Simulation summary

We ran r2SCAN+rVV10 on Hf4Rh4Hg3 (I4mm) and found that its net spin moment is 0.04 μ_B/atom.
When InSbO4 (P-421m) is calculated with optB86b-vdW, the ΔHf is -1.60 eV atom⁻¹.
We ran r2SCAN on SmCoGe2 (Cmcm) and found that its density is 8.18 g/cm^3, its decomposition energy ΔEd (compound minus competing phases) is -12 meV atom⁻¹ and its density of states at the Fermi level is 0.44 per eV per atom.
When a crystal of GaAs grown at anion share 0.7 and a temperature of 480 °C, with beryllium doping of 10^19.3 per cm³ is calculated with our DFT code (r2SCAN) (remark: an upper limit), the log10 of the compensating charge density in cm⁻³ is 12.
We ran VASP (PBEsol) on a crystal of SnSe grown at anion share 1 and a temperature of 300 °C, with sodium doping of 10^16.3 per cm³ (remark: in holes, at the solubility limit) and found that its log10 doping limit (cm⁻³) is 20.32.
When TlPbCuO2 (P2_1/m) is calculated with r2SCAN+rVV10, the average volume per atom is 20.6 Å3/atom.
When WTc2Ga (Fm-3m) is calculated with r2SCAN+rVV10, the average volume per atom is 14.5 Å3/atom.
We ran PBE on LiBaN (P63/mmc) and found that its net spin moment is 0.00 μ_B/atom.
We ran r2SCAN on LaMgAl4 (F-43m) and found that its density is 3.60 g/cm^3, its decomposition energy ΔEd (compound minus competing phases) is 117 meV atom⁻¹, its cohesive energy per atom is 3.54 eV atom⁻¹ and its density of states at the Fermi level is 1.07 per eV per atom.
When Rh3SnB (P4/mbm) is calculated with r2SCAN, the ΔHf is -0.45 eV atom⁻¹.
When sodium thioarsenate (R3c) is calculated with r2SCAN, the average volume per atom is 22.0 Å3/atom.
When 10 µm of 2H-GaN, doped to 6e15 cm⁻³ is calculated with Band-to-band tunnelling model with HSE06 gap and PBE momentum matrix elements, the log10(J_tunnel) at VBR is -19.3 A/cm².
We ran golden rule with model ε(q) on k·p from HSE with spin-orbit coupling, exact exchange interpolated by composition on −0.4%-strained InSb and found that its log10(direct Auger coefficient Cp) is -26.22 cm⁶/s.
We ran r2SCAN on PaAl4 (I4/mmm) and found that its ΔHf is -0.13 eV atom⁻¹.
When the cubic perovskite BaPaO3 (1 1 0) surface (a different cut) is calculated with r2SCAN, the E_surf is 1.11 J m-2.
We ran VASP (PBEsol) on GaAs incorporating 25% AlAs and 10^18.8 beryllium atoms per cm³, grown at 400 °C with anion share 0.55 under a hydrogen pressure of 10^−1 bar and subsequently heat-treated at 400 °C (remark: in holes, at the solubility limit) and found that its log10 doping limit (cm⁻³) is 19.92.